Calculated properties

Formula  Case  Method  Remark  Sc(film)–Zr(electrode) contacts per unit interface area [per nm²]  Minimum d(Sc–Zr) across the interface (film Sc, electrode Zr) [Å]  Average Sc–Zr contact length (Sc in the film, Zr in the electrode) [Å]
zero-bias junction of w-Ga₀.₆₇Sc₀.₃₃N(0001) with Zr-terminated ZrN(111) on both sides  8 cation planes thick, ordered alloy with zigzag chains of the rarer cation, rock-salt ZrN strained to fit the film, single domain, at the interface that the polarization points away from  r2SCAN+rVV10  not checked against measurements; an interface reacted  10.6  3.09  3.10